Computed values

Al3Co (space group Pm-3m) by MEAM (force field) → volume 13.8 Å³ per atom
monoclinic Ga₄AlAs₅ (gallium aluminum arsenide) (space group Cm), neutral missing Ga atom (v(Ga)) (site 4 of 4), 30-atom simulation cell, with respect to the elemental phases by PBE → formation energy 3.40 eV
(100)-oriented anti-K2NiF4-type Ca₄P₂O surface, film thickness 8.9 Å by PBE+D4 → ionization potential 2.89 eV
MoWO6 (space group P4mm), P substituting for O (next to 1 W), under +1.5% of biaxial strain in the (001) plane, 8.33% P by LDA (remark: doubtful: the moment doesn't fit the electron count, so bands are partly filled on this k-mesh) → net spin moment of the cell 1.724 μB, largest spin moment on one atom 0.516 μB
monoclinic TiVSi₄ (titanium vanadium silicide) (space group P2/c), neutral missing Si atom (Va(Si)) (next to 5 Si, 2 Ti and 3 V), 24-atom simulation cell by LDA → mean outward shift of the defect site's first shell of neighbours -0.058 Å, largest shift of a host atom 0.240 Å
monoclinic In₂GaAl₂P₂As₃ (space group Pm) by PET-OMAD-S (machine-learned potential) → bulk modulus 65 GPa
GeC3Si16 (space group P1) by PBE → density 2.718 g/cm³, mean distance to the nearest neighbour 2.117 Å, lattice constant a 6.319 Å, lattice constant b 7.270 Å, lattice constant c 8.125 Å, mean distance from Ge to its 4 nearest neighbours 2.365 Å
orthorhombic Na₂Se₃ (sodium selenide) (space group Cmc2₁) by vdW-DF-cx → formation energy -0.67 eV per atom
tetragonal ZrO₂ (zirconium oxide) (space group P4₂/nmc) by HSE06@PBE → calculated widest gap near the Fermi level 6.097 eV, calculated gap between filled and empty levels 6.097 eV [measured: band gap 5.8 eV (tetragonal)]
(110)-oriented tetragonal intermetallic Co₂GaAl surface (space group P4/mmm), film thickness 8.0 Å by PBEsol → work function 4.95 eV
rhombohedral LaGaO₃ (space group R3̄c), neutral Ga antisite on the La site (Ga(La)), 30-atom simulation cell, with respect to the elemental phases by MACE-MPA-0 (machine-learned potential) → formation energy 5.93 eV
(110)-oriented B2 CoFe surface, film thickness 10.0 Å by PBEsol → density of states within about 0.2 eV of the Fermi level 0.686 states/eV per atom, spin polarisation near the Fermi level -54.72 %, largest spin moment on one atom 2.879 μB